First-principles data

Formula	Symmetry	Functional	Result
tetragonal AlZn2CuSe4	I-42m	r²SCAN+rVV10	G-modulus 30 GPa; elastic modulus (E) 80 GPa
orthorhombic MgGdCsS3	Cmcm	r2SCAN	volumetric mass density 3.89 g cm⁻³; energy above the convex hull of competing phases 23 meV/atom; cohesive energy 4.49 eV atom⁻¹